UNI, V_U^× in a sheet, 24 atoms per supercell
functional: r²SCAN
total magnetization of the cell: 10 Bohr magnetons
maximum site-projected spin moment: 1.331 Bohr magnetons

K2PtCl6-type rubidium hafnium chloride, Ta_Hf, sublattice concentration 1/4
functional: mBEEF
total magnetization of the cell: 0.998 Bohr magnetons
maximum site-projected spin moment: 0.785 Bohr magnetons

B20 CoSi (P213), V substituting for Co, 1 in 16
functional: r2SCAN+rVV10
remark: doubtful: the moment doesn't fit the electron count, so bands are partly filled on this k-mesh
total magnetization of the cell: 3.781 Bohr magnetons
maximum site-projected spin moment: 1.412 Bohr magnetons

rhombohedral CuAg3F8 (R-3m), Cd_Cu, sublattice concentration 1/4
functional: r²SCAN
total magnetization of the cell: 3 Bohr magnetons
maximum site-projected spin moment: 1.077 Bohr magnetons

hexagonal AlNiLa3S7 (P6_3), P_S (site 3 of 3), sublattice concentration 1/28
functional: r²SCAN
remark: not the ground state
total magnetization of the cell: 7 Bohr magnetons
maximum site-projected spin moment: 1.418 Bohr magnetons

monoclinic BaLiBO3 (P2_1/c), Pb_Li, sublattice concentration 1/4
functional: r²SCAN
total magnetization of the cell: 1 Bohr magnetons
maximum site-projected spin moment: 0.140 Bohr magnetons

monoclinic tungsten trioxide (P2_1/c), Ni_W (site 2 of 2), sublattice concentration 1/8
functional: r²SCAN
total magnetization of the cell: 2 Bohr magnetons
maximum site-projected spin moment: 0.847 Bohr magnetons

cubic lithium oxide (Li2O) (Fm-3m), Sn_Li, x_Sn = 6.25%
functional: r2SCAN+D3(BJ)
total magnetization of the cell: 1 Bohr magnetons
maximum site-projected spin moment: 0.324 Bohr magnetons

MgNi2IrO6 (R3), neutral Ar interstitial, 40-atom cell
functional: r²SCAN
remark: doubtful
total magnetization of the cell: 6 Bohr magnetons
maximum site-projected spin moment: 1.329 Bohr magnetons

MnBr2 (P63mc), neutral Mn vacancy, 24-atom cell
functional: r2SCAN-L
total magnetization of the cell: 33 Bohr magnetons
maximum site-projected spin moment: 4.492 Bohr magnetons

tetragonal zinc bromide (ZnBr2) (P4_2/nmc), Cu_Zn, sublattice concentration 1/8
functional: TASK
total magnetization of the cell: 1 Bohr magnetons
maximum site-projected spin moment: 0.501 Bohr magnetons

tetragonal CrBaS2 (P4/nmm), Cs_Ba, sublattice concentration 1/8
functional: r²SCAN
remark: doubtful: the moment doesn't fit the electron count, so bands are partly filled on this k-mesh
total magnetization of the cell: 0.549 Bohr magnetons
maximum site-projected spin moment: 3.376 Bohr magnetons

Si2N2O (Cmc21), V substituting for Si, 1 in 16
functional: TPSS
total magnetization of the cell: 1 Bohr magnetons
maximum site-projected spin moment: 0.916 Bohr magnetons

chalcopyrite Ga0.5Al0.5As, Ga_As^×, 40 atoms per supercell
functional: r²SCAN
total magnetization of the cell: 2 Bohr magnetons
maximum site-projected spin moment: 0.273 Bohr magnetons

zircon (ZrSiO4), Ga_Zr, sublattice concentration 1/6
functional: PBEsol
remark: doubtful
total magnetization of the cell: 0.480 Bohr magnetons
maximum site-projected spin moment: 0.031 Bohr magnetons

Ba2RuN2 (I4/mmm), neutral Ru interstitial, 25-atom cell
functional: SCAN+rVV10
remark: doubtful: the moment doesn't fit the electron count, so bands are partly filled on this k-mesh
total magnetization of the cell: 3.698 Bohr magnetons
maximum site-projected spin moment: 0.826 Bohr magnetons